DFT results

Crystal  System  Method  Paramagnet's gap by DMFT [eV]  Mass enhancement by DMFT  Electronic heat capacity coefficient γ by DMFT, per formula unit [mJ/(mol K²)]  Paramagnet's largest lasting local moment along one axis by DMFT [μB]  Largest instantaneous local moment along one axis by DMFT [μB]
Heusler TiFe2Sb  double counting: fixed, bands: pbesol, kelvin: 600  PBEsol+DMFT at 600 K with a fixed double counting, paramagnetic  0.0  2.57  54.4  0.79  1.80